gaseous BClBr2, name: dibromochloroborane by binary-encounter-Bethe (BEB) theory on G0W0 levels//ωB97X-D3(BJ) (remark: not checked against measurements) => total electron-impact ionization cross section at 100 eV 12.5 Å², total electron-impact ionization cross section at 200 eV 9.39 Å², total electron-impact ionization cross section at 500 eV 5.29 Å², total electron-impact ionization cross section at 1000 eV 3.15 Å²
gaseous SiCl3(SH), name: trichloro(sulfanyl)silane by binary-encounter-Bethe (BEB) theory on G0W0 levels//ωB97X-D3(BJ) (remark: not checked against measurements) => total electron-impact ionization cross section at 100 eV 15.8 Å², total electron-impact ionization cross section at 200 eV 12.0 Å², total electron-impact ionization cross section at 500 eV 6.78 Å², total electron-impact ionization cross section at 1000 eV 4.04 Å²
gaseous ZrCl3(OtBu), name: (tert-butoxo)trichlorozirconium by binary-encounter-Bethe (BEB) theory on G0W0 levels//ωB97X-D3(BJ) (remark: not checked against measurements) => total electron-impact ionization cross section at 100 eV 26.3 Å², total electron-impact ionization cross section at 200 eV 20.7 Å², total electron-impact ionization cross section at 500 eV 12.1 Å², total electron-impact ionization cross section at 1000 eV 7.31 Å²
gaseous C2F4, name: tetrafluoroethylene by binary-encounter-Bethe (BEB) theory on G0W0 levels//ωB97X-D3(BJ) (remark: not checked against measurements) => total electron-impact ionization cross section at 100 eV 7.74 Å², total electron-impact ionization cross section at 200 eV 7.14 Å², total electron-impact ionization cross section at 500 eV 4.74 Å², total electron-impact ionization cross section at 1000 eV 3.03 Å²
gaseous HfEtCl3, name: trichloro(ethyl)hafnium by binary-encounter-Bethe (BEB) theory on G0W0 levels//ωB97X-D3(BJ) (remark: not checked against measurements) => total electron-impact ionization cross section at 100 eV 19.4 Å², total electron-impact ionization cross section at 200 eV 15.1 Å², total electron-impact ionization cross section at 500 eV 8.68 Å², total electron-impact ionization cross section at 1000 eV 5.22 Å²
gaseous WCl5(OiPr), name: pentachloro(isopropoxo)tungsten by binary-encounter-Bethe (BEB) theory on G0W0 levels//ωB97X-D3(BJ) (remark: not checked against measurements) => total electron-impact ionization cross section at 100 eV 31.2 Å², total electron-impact ionization cross section at 200 eV 24.4 Å², total electron-impact ionization cross section at 500 eV 14.1 Å², total electron-impact ionization cross section at 1000 eV 8.53 Å²
gaseous EtOH, name: ethanol by binary-encounter-Bethe (BEB) theory on G0W0 levels//ωB97X-D3(BJ) (remark: not checked against measurements) => total electron-impact ionization cross section at 100 eV 7.80 Å², total electron-impact ionization cross section at 200 eV 6.35 Å², total electron-impact ionization cross section at 500 eV 3.80 Å², total electron-impact ionization cross section at 1000 eV 2.32 Å²
gaseous LaCl2(OEt), name: dichloro(ethoxo)lanthanum by binary-encounter-Bethe (BEB) theory on Hartree-Fock orbitals with an ωB97M-V threshold (remark: not checked against measurements) => total electron-impact ionization cross section at 100 eV 17.5 Å², total electron-impact ionization cross section at 200 eV 13.9 Å², total electron-impact ionization cross section at 500 eV 8.09 Å², total electron-impact ionization cross section at 1000 eV 4.89 Å²
gaseous PtO3, name: platinum trioxide by binary-encounter-Bethe (BEB) theory on G0W0 levels//ωB97X-D3(BJ) (remark: not checked against measurements) => total electron-impact ionization cross section at 100 eV 9.39 Å², total electron-impact ionization cross section at 200 eV 8.16 Å², total electron-impact ionization cross section at 500 eV 5.17 Å², total electron-impact ionization cross section at 1000 eV 3.24 Å²
gaseous SiMe3Br, name: bromotrimethylsilane by binary-encounter-Bethe (BEB) theory on G0W0 levels//ωB97X-D3(BJ) (remark: not checked against measurements) => total electron-impact ionization cross section at 100 eV 16.4 Å², total electron-impact ionization cross section at 200 eV 12.5 Å², total electron-impact ionization cross section at 500 eV 7.08 Å², total electron-impact ionization cross section at 1000 eV 4.23 Å²
gaseous CF3CH2OH, name: 2,2,2-trifluoroethanol by binary-encounter-Bethe (BEB) theory on G0W0 levels//ωB97X-D3(BJ) (remark: not checked against measurements) => total electron-impact ionization cross section at 100 eV 9.24 Å², total electron-impact ionization cross section at 200 eV 8.32 Å², total electron-impact ionization cross section at 500 eV 5.40 Å², total electron-impact ionization cross section at 1000 eV 3.42 Å²
gaseous SnMe4, name: tetramethyltin by binary-encounter-Bethe (BEB) theory on G0W0 levels//ωB97X-D3(BJ) (remark: not checked against measurements) => total electron-impact ionization cross section at 100 eV 16.6 Å², total electron-impact ionization cross section at 200 eV 12.7 Å², total electron-impact ionization cross section at 500 eV 7.23 Å², total electron-impact ionization cross section at 1000 eV 4.32 Å²
gaseous ScCl3(NMe3), name: trichloro(trimethylamine)scandium by binary-encounter-Bethe (BEB) theory on G0W0 levels//ωB97X-D3(BJ) (remark: not checked against measurements) => total electron-impact ionization cross section at 100 eV 23.9 Å², total electron-impact ionization cross section at 200 eV 18.7 Å², total electron-impact ionization cross section at 500 eV 10.9 Å², total electron-impact ionization cross section at 1000 eV 6.55 Å²
gaseous GeCl3(OtBu), name: (tert-butoxy)trichlorogermane by binary-encounter-Bethe (BEB) theory on G0W0 levels//ωB97X-D3(BJ) (remark: not checked against measurements) => total electron-impact ionization cross section at 100 eV 24.8 Å², total electron-impact ionization cross section at 200 eV 19.5 Å², total electron-impact ionization cross section at 500 eV 11.3 Å², total electron-impact ionization cross section at 1000 eV 6.84 Å²
gaseous CrO2Br2, name: dibromodioxochromium by binary-encounter-Bethe (BEB) theory on G0W0 levels//ωB97X-D3(BJ) (remark: not checked against measurements) => total electron-impact ionization cross section at 100 eV 13.7 Å², total electron-impact ionization cross section at 200 eV 11.1 Å², total electron-impact ionization cross section at 500 eV 6.69 Å², total electron-impact ionization cross section at 1000 eV 4.10 Å²
gaseous MoCl6, name: molybdenum hexachloride by binary-encounter-Bethe (BEB) theory on G0W0 levels//ωB97X-D3(BJ) (remark: not checked against measurements) => total electron-impact ionization cross section at 100 eV 24.6 Å², total electron-impact ionization cross section at 200 eV 19.0 Å², total electron-impact ionization cross section at 500 eV 10.9 Å², total electron-impact ionization cross section at 1000 eV 6.51 Å²